Calculated properties

When HfAuAl [F-43m] is calculated with DFT (r2SCAN), the powder SHG coefficient is 174 pm/V, the max. d_SHG (all polarizations parallel) is 238 pm/V, the n is 4.204 and the Miller's rule coefficient Δ is 0.038 pm/V.

When Ta3LaSr3O12 [R3m] is calculated with DFT (r2SCAN), the powder SHG coefficient is 1.43 pm/V, the max. d_SHG (all polarizations parallel) is 2.01 pm/V and the Miller's rule coefficient Δ is 0.032 pm/V.